Computed values

| Compound | Space group | Case | Method | Remark | Result | measured |
|---|---|---|---|---|---|---|
| monoclinic As2 Ca2 O10 U1 | C2/m | - | PBEsol+U | doubtful | hole effective mass (harmonic mean over directions) 3.194 m0 | - |
| Pb2ZrO2Se2 | I4/mmm | +2% uniaxial strain along [110] | SOGGA | - | hole effective mass (harmonic mean over directions) 0.264 m0; strain-induced change in total energy 4.878 meV per atom; uniaxial stress (tension positive) 4.019 GPa | - |
| monoclinic Sr<sub>2</sub>NbN<sub>3</sub> (strontium niobium nitride) | C2/c | +2% biaxial strain in the (001) plane, other dimensions held | GGA-PBEsol | doubtful | hole effective mass (harmonic mean over directions) 2.337 m0 | - |
| tetragonal Ba<sub>2</sub>Al<sub>2</sub>O<sub>5</sub> (barium aluminum oxide) | P4/mmm | - | WC | doubtful | hole effective mass (harmonic mean over directions) 0.950 m0 | - |
| monoclinic InSe (indium selenide) | C2/m | - | TASK | doubtful | hole effective mass (harmonic mean over directions) 0.410 m0 | InSe (hexagonal): hole mass = 0.5 m_e (in the basal plane) |
| trigonal Cd1 O6 Te1 Ti1 | P-31c | - | GGA-PBEsol | - | hole effective mass (harmonic mean over directions) 1.658 m0; relative energy E<sub>rel</sub> (reference: P312 ordering) -0.545 meV per atom | - |
| triclinic C<sub>6</sub>H<sub>8</sub>Cl<sub>6</sub>Cu<sub>2</sub>N<sub>4</sub> | P-1 | -0.8% biaxial strain in the (001) plane | r2SCAN+D3(BJ) | not the ground state; doubtful | hole effective mass (harmonic mean over directions) 1.537 m0 | - |
| rhombohedral Al2 Mg3 S5 Se1 | R3 | - | GGA-PBEsol | - | hole effective mass (harmonic mean over directions) 1.652 m0 | - |
| monoclinic Br2 H2 Si1 | C2/c | - | PBEsol+D3(BJ) | doubtful: it relaxed to a cell whose proportions differ from the given one's by over 8% | hole effective mass (harmonic mean over directions) 1.610 m0 | - |
| monoclinic C<sub>2</sub>H<sub>8</sub>N<sub>4</sub>O<sub>3</sub> | P2<sub>1</sub>/c | - | r2SCAN+D4 | doubtful | hole effective mass (harmonic mean over directions) 5.131 m0 | - |
| brannerite-type ZnV2O6 | C2/m | +1.5% biaxial strain in the (010) plane | r²SCAN | - | hole effective mass (harmonic mean over directions) 1.344 m0; strain-induced change in total energy 1.212 meV per atom; direction-averaged in-plane stress σ<sub>ip</sub> (positive for tension) 1.306 GPa | - |
| trigonal Ge1 La1 N2 O2 Sc1 | P3m1 | - | GGA-PBEsol | doubtful | hole effective mass (harmonic mean over directions) 1.525 m0 | - |
| trigonal Al3 F4 S4 Sc1 | P3m1 | on the lattice of Al3GaS4F4 | r2SCAN+rVV10 | doubtful | hole effective mass (harmonic mean over directions) 2.962 m0 | - |
| trigonal HfPt<sub>2</sub>S<sub>6</sub> (hafnium platinum sulfide) | P-31m | - | r2SCAN+D3(BJ) | - | hole effective mass (harmonic mean over directions) 0.705 m0; Voigt–Reuss–Hill shear modulus 15.21 GPa; VRH Young's modulus 40.34 GPa; elastic constant C<sub>11</sub> 126.2 GPa; elastic constant C<sub>12</sub> 43.96 GPa | - |
| tetragonal Mg1 Na2 Se4 Si1 | I-42m | - | mBEEF | - | hole effective mass (harmonic mean over directions) 1.265 m0 | - |
| trigonal Al2 In2 S1 Te3 | P3m1 | +2% biaxial strain in the (0001) plane, other dimensions held | rev-vdW-DF2 | doubtful: the gap is so narrow that the bands may be inverted | hole effective mass (harmonic mean over directions) 0.204 m0 | - |
| C2H3N | P21/c | - | vdW-DF2 | doubtful | hole effective mass (harmonic mean over directions) 7.542 m0 | - |
| β-cristobalite SiO<sub>2</sub> | I-42d | - | SG4 | - | hole effective mass (harmonic mean over directions) 2.812 m0 | - |
| orthorhombic Si1 Te1 | Cmc2<sub>1</sub> | +1.5% uniaxial strain along [001] | rev-vdW-DF2 | doubtful | hole effective mass (harmonic mean over directions) 0.347 m0 | - |
| face-centered cubic Ar | - | - | r2SCAN+D3(BJ) | doubtful | hole effective mass (harmonic mean over directions) 2.757 m0 | - |
| tetragonal Pb<sub>2</sub>CdS<sub>3</sub> (lead cadmium sulfide) | I4/mmm | - | r²SCAN | - | hole effective mass (harmonic mean over directions) 0.370 m0 | - |
| PbSrBiSbO6 | F-43m | - | GGA-PBEsol | - | hole effective mass (harmonic mean over directions) 0.643 m0 | - |
| tetragonal N5 O2 Ta2 Y3 | I4/mmm | at 15 GPa | mBJ | doubtful | hole effective mass (harmonic mean over directions) 0.937 m0 | - |
| AsInPbCl6 | P312 | on the lattice of ScInPbCl6 | GGA-PBEsol | - | hole effective mass (harmonic mean over directions) 0.524 m0 | - |
| monoclinic C<sub>14</sub>H<sub>24</sub>Ge<sub>2</sub> | C2/m | - | r2SCAN+rVV10 | doubtful | hole effective mass (harmonic mean over directions) 2.580 m0 | - |
| orthorhombic Au2 Cs4 P1 Sb1 | Amm2 | - | TM | - | hole effective mass (harmonic mean over directions) 0.988 m0 | - |
| monoclinic CsAlSe<sub>2</sub> (cesium aluminum selenide) | C2/c | - | rSCAN | - | hole effective mass (harmonic mean over directions) 1.504 m0 | - |
| tetragonal RbKCu<sub>2</sub>C<sub>4</sub> (rubidium potassium copper carbide) | P-4m2 | at 4 GPa | rSCAN | - | hole effective mass (harmonic mean over directions) 3.151 m0 | - |
| tetragonal O2 Sr2 Te2 Zr1 | I4/mmm | - | TASK | - | hole effective mass (harmonic mean over directions) 0.390 m0; median optical excitation energy 6.072 eV | - |
| NaAlSiSe4 | I-4 | - | SCAN | - | hole effective mass (harmonic mean over directions) 1.237 m0 | - |
| monoclinic Ca2 Cl2 O1 S1 | C2 | - | TASK | - | hole effective mass (harmonic mean over directions) 1.878 m0 | - |
| triclinic C<sub>4</sub>H<sub>5</sub>N<sub>3</sub>O<sub>5</sub> | P-1 | at 2 GPa | rVV10 | doubtful | hole effective mass (harmonic mean over directions) 3.044 m0 | - |